Calculations on an extra Ru atom in amorphous SiBCN with 8% H (charge +2, Fermi level at mid-gap, mean over cells' lowest sites) with HSE06 on r2SCAN geometries (remark: not checked against measurements; the glass is a bond-switching model; the guest binds to a flaw of the glass in some cells; the glass settled further in some cells) yield an E_sol (ref. free Ru atom) of -3.67 eV.
Calculations on interstitial Br in Ru (P63/mmc) (most stable site, Br next to 4 Ru, Br taken from HBr with release of H2) with DFT (r2SCAN) (remark: not checked against measurements; the small cell strains the interstitial, raising its energy) yield a solution energy without ZPE correction of 10.02 eV and a ZPE-corrected solution energy of 10.06 eV.
Calculations on an extra Sb atom in amorphous Ta36Si14N50 (relaxed from the largest voids, mean over sites) with RPBE on r2SCAN geometries (remark: not checked against measurements; a learned potential made the glass; the glass settled further at some sites) yield a solution energy referenced to bulk Sb of 2.28 eV.
With PBEsol on r2SCAN geometries, we obtain for interstitial In in Si-rich a-SiN:H (13 at.% H) (charge state +3, E_F at midgap, averaged over the lowest-energy site of each cell) (remark: not checked against measurements; the glass is a bond-switching model) a solution energy referenced to bulk In of 4.35 eV and an E_sol (ref. free In atom) of 1.63 eV.
With rev-vdW-DF2 on r2SCAN+rVV10 geometries, we obtain for one Ar atom in hydrogen-free silicon oxycarbide glass with 9 atomic percent carbon (simulated as Si₄₂C₁₀O₆₄) (lowest-energy solute site in one amorphous cell, centred 3.45 Å from the nearest atom of the solute-free host, minimum solute–host separation r(Ar–O) = 3.45 Å) (remark: not checked against measurements; the glass is a bond-switching model) a dissolution energy (referenced to the free gas, negative if favorable) of -0.28 eV.
With rev-vdW-DF2 on r2SCAN+rVV10 geometries, we obtain for one Xe atom in amorphous SiO2 of low density (at one cell's lowest site, centred 3.6 Å from the nearest atom of the undisturbed glass, closest contact Xe to O 3.62 Å) (remark: not checked against measurements; the glass is a bond-switching model) a dissolution energy (referenced to the free gas, negative if favorable) of -0.33 eV.
With r2SCAN on r2SCAN+rVV10 geometries, we obtain for one Xe atom in amorphous SiOCN with 11% H (modelled as Si40O40N18C10H14) (at one cell's lowest site, centred 3.18 Å from the nearest atom of the undisturbed glass, closest contact Xe to H 3.20 Å) (remark: not checked against measurements; the glass is a bond-switching model) a dissolution energy (referenced to the free gas, negative if favorable) of -0.11 eV.
With r2SCAN+rVV10 on r2SCAN geometries, we obtain for an extra Al atom in H-free amorphous silicon oxycarbide with 9% C (charge 0 e, most stable site in each amorphous cell, cell-averaged) (remark: not checked against measurements; the glass is a bond-switching model) a solution energy referenced to bulk Al of 0.63 eV and an E_sol (ref. free Al atom) of -3.11 eV.
Calculations on an extra Ru atom in phosphosilicate glass with one P to eight Si (charge +3, Fermi level at mid-gap, mean over cells' lowest sites) with DD-PBE0 on r2SCAN geometries (remark: not checked against measurements; the glass is a bond-switching model) yield an E_sol (ref. free Ru atom) of 1.66 eV.
With RPBE on rescaled r2SCAN geometries, we obtain for a H interstitial in Ta₂N (ditantalum nitride) (P-31m, trigonal) (energetically most favorable site, gaseous H₂ as the H reservoir) (remark: not checked against measurements) a solution energy without ZPE correction of 0.43 eV and an E_sol incl. r2SCAN ZPE of 0.43 eV.
Calculations on the V_Ru–F complex in RuSi (ruthenium monosilicide) (Pm-3m, cubic) (3 Si and 1 Ru around the F atom, energy to form the vacancy counted, F₂ gas as the F source, removed Ru placed in a pure Ru reservoir) with DFT (r2SCAN) (remark: not checked against measurements) yield a solution energy without ZPE correction of 1.60 eV and a ZPE-corrected solution energy of 1.62 eV.
With DFT (r2SCAN), we obtain for the V_Rh–F complex in RhAl (rhodium aluminide) (Pm-3m, cubic) (F adjacent to 2 Al, relative to the defect-free crystal and gas-phase F₂, pure Rh as reservoir for the removed Rh) (remark: not checked against measurements) a solution energy without ZPE correction of 0.07 eV and a ZPE-corrected solution energy of 0.08 eV.
Calculations on one triplet O2 molecule in low-k organosilicate glass (SiCOH) with a 2:3 CH3:Si ratio (Si₂₇C₁₈O₄₅H₅₄ supercell) (lowest-energy solute site in one amorphous cell, centred 2.62 Å from the nearest atom of the solute-free host, minimum solute–host separation r(O–H) = 2.61 Å) with PBE0-D3(BJ) on r2SCAN+rVV10 geometries (remark: not checked against measurements; the glass is a bond-switching model; the search can miss sites where the gas takes an electron or reacts) yield a dissolution energy (referenced to the free gas, negative if favorable) of -0.14 eV.
Calculations on the V_N–C complex in ZrN (zirconium nitride) (Fm-3m, cubic) (vacancy creation plus C insertion beside 6 Zr, CH₄ dissociating to supply C and give off H₂, removed N at the pure element's chemical potential) with RPBE on rescaled r2SCAN geometries (remark: not checked against measurements) yield a solution energy without ZPE correction of 2.37 eV and an E_sol incl. r2SCAN ZPE of 1.83 eV.
Calculations on the Cl–vacancy complex in Mo (molybdenum) (Im-3m, cubic) (Cl neighboring 9 Mo, incl. vacancy formation, μ_Cl from HCl with H₂ as product) with RPBE on rescaled r2SCAN geometries (remark: not checked against measurements) yield a solution energy without ZPE correction of 4.23 eV and an E_sol incl. r2SCAN ZPE of 4.22 eV.
Calculations on one Ne atom in Si₃N₄ glass (lowest-energy solute site in one amorphous cell, centred 2.43 Å from the nearest atom of the solute-free host, minimum solute–host separation r(Ne–N) = 2.50 Å) with r2SCAN+rVV10 (remark: not checked against measurements; a learned potential made the glass) yield a dissolution energy (referenced to the free gas, negative if favorable) of 0.27 eV and a ZPE correction to the solution energy of 0.03 eV.
With PBEsol on r2SCAN geometries, we obtain for amorphous SiOₓ (x = 1.75) containing one interstitial Na atom (charge state +1, E_F at midgap, averaged over the lowest-energy site of each cell) (remark: not checked against measurements; the glass is a bond-switching model) a solution energy referenced to bulk Na of -0.91 eV and an E_sol (ref. free Na atom) of -2.06 eV.
Calculations on one Kr atom in P-doped amorphous SiO2 (PSG) with eight Si atoms for every P atom (simulation cell Si₃₂P₄O₇₄) (lowest-energy solute site in one amorphous cell, centred 3.08 Å from the nearest atom of the solute-free host, minimum solute–host separation r(Kr–O) = 3.18 Å) with r2SCAN+rVV10 (remark: not checked against measurements; the glass is a bond-switching model) yield a dissolution energy (referenced to the free gas, negative if favorable) of -0.26 eV and a ZPE correction to the solution energy of 0.01 eV.
With r2SCAN+rVV10 on rescaled r2SCAN geometries, we obtain for a N interstitial in PtAl₂ (platinum dialuminide) (Fm-3m, cubic) (lowest-energy site, N coordinated by 4 Al and 1 Pt, N from NH₃ with H₂ as by-product) (remark: not checked against measurements; a lower, broken-up form of the interstitial isn't counted) a solution energy without ZPE correction of 2.10 eV and an E_sol incl. r2SCAN ZPE of 1.67 eV.
Calculations on an Au substitutional on N in Ti₂N (dititanium nitride) (P4₂/mnm, tetragonal) with optB86b-vdW on r2SCAN geometries (remark: not checked against measurements) yield an E_sol(Au) vs. bulk Au and N₂ of 8.06 eV.
Calculations on S trapped at a vacancy of Al in IrAl (Pm-3m) (S next to 6 Ir and 2 Al, including the vacancy's formation, S taken from H2S with release of H2, removed Al referred to the pure element) with DFT (r2SCAN) (remark: not checked against measurements; the real crystal is probably full of vacancies, unlike this ideal one) yield a solution energy without ZPE correction of 5.22 eV and a ZPE-corrected solution energy of 5.14 eV.
With RPBE on rescaled r2SCAN geometries, we obtain for a S interstitial in NiSi (nickel monosilicide) (Pnma, orthorhombic) (most stable site, S takes a site of Ni and pushes that atom out, S next to 2 Ni and 4 Si, host Ni displaced off the lattice sites, S taken from H2S with release of H2) (remark: not checked against measurements) a solution energy without ZPE correction of 3.68 eV and an E_sol incl. r2SCAN ZPE of 3.60 eV.
Calculations on one Kr atom in amorphous carbon-doped silicon oxide (SiCOH) with a methyl/Si molar ratio of one third (represented by Si₃₀C₁₀O₅₅H₃₀) (lowest-energy solute site in one amorphous cell, centred 3.22 Å from the nearest atom of the solute-free host, minimum solute–host separation r(Kr–H) = 3.28 Å) with r2SCAN on r2SCAN+rVV10 geometries (remark: not checked against measurements; the glass is a bond-switching model) yield a dissolution energy (referenced to the free gas, negative if favorable) of -0.10 eV.
Calculations on an interstitial Sb atom in organosilicate glass (SiCOH) with a single methyl group per Si (charge state +2, E_F at midgap, averaged over the lowest-energy site of each cell) with r2SCAN+rVV10 on r2SCAN geometries (remark: not checked against measurements; the glass is a bond-switching model) yield a solution energy referenced to bulk Sb of 5.70 eV and an E_sol (ref. free Sb atom) of 2.91 eV.
Calculations on Au on W's site in WSi2 (I4/mmm) (rich limits set by the pure elements or spontaneous vacancies, ignoring other compounds) with DFT (r2SCAN) (remark: not checked against measurements; may not be converged with the cell's size) yield an E_sol(Au), W-rich, μ_Au = E_bulk(Au) of 4.18 eV and an E_sol(Au), Si-rich, μ_Au = E_bulk(Au) of 3.25 eV.
Calculations on one N2 molecule in HfO₂ glass (lowest-energy solute site in one amorphous cell, centred 1.79 Å from the nearest atom of the solute-free host, minimum solute–host separation r(N–O) = 2.26 Å) with r2SCAN+rVV10 (remark: not checked against measurements; a learned potential made the glass; bonds of the glass change; for the intact gas, which may also react with the glass) yield a dissolution energy (referenced to the free gas, negative if favorable) of 1.86 eV and a ZPE correction to the solution energy of 0.10 eV.
Calculations on an extra Al atom in OSG (SiCOH) with a CH3:Si ratio of 1:3 (charge state +1, E_F at midgap, averaged over the lowest-energy site of each cell) with r2SCAN+rVV10 on r2SCAN geometries (remark: not checked against measurements; the glass is a bond-switching model) yield a solution energy referenced to bulk Al of 0.62 eV and an E_sol (ref. free Al atom) of -3.12 eV.
Calculations on the Cl–vacancy complex in W (tungsten) (Im-3m, cubic) (Cl coordinated by 9 W, vacancy formation energy included, Cl referenced to gas-phase Cl₂) with RPBE on rescaled r2SCAN geometries (remark: not checked against measurements) yield a solution energy without ZPE correction of 4.54 eV and an E_sol incl. r2SCAN ZPE of 4.56 eV.
With DFT (r2SCAN), we obtain for a Ru interstitial in V₂N (divanadium nitride) (P-31m, trigonal) (remark: not checked against measurements) a solution energy of Ru relative to bulk Ru of 4.83 eV.
With HSE06 on r2SCAN geometries, we obtain for an added Mo atom in a-TiO₂ (charge state +3, E_F at midgap, averaged over the lowest-energy site of each cell) (remark: not checked against measurements; a learned potential made the glass) an E_sol (ref. free Mo atom) of -8.49 eV.
Calculations on one Rh atom incorporated in the a-SiC:H network with 42% H (charge state +3, E_F at midgap, averaged over the lowest-energy site of each cell) with r2SCAN+rVV10 on r2SCAN geometries (remark: not checked against measurements; the glass is a bond-switching model; charge or spin leaves the guest in some cells) yield a solution energy referenced to bulk Rh of 5.52 eV and an E_sol (ref. free Rh atom) of -0.26 eV.
With optB86b-vdW on r2SCAN geometries, we obtain for Al on Ti's site in RuTi (Pm-3m) (rich limits set by the pure elements or spontaneous vacancies, ignoring other compounds) (remark: not checked against measurements) an E_sol(Al), Ru-rich, μ_Al = E_bulk(Al) of -1.91 eV and an E_sol(Al), Ti-rich, μ_Al = E_bulk(Al) of -0.38 eV.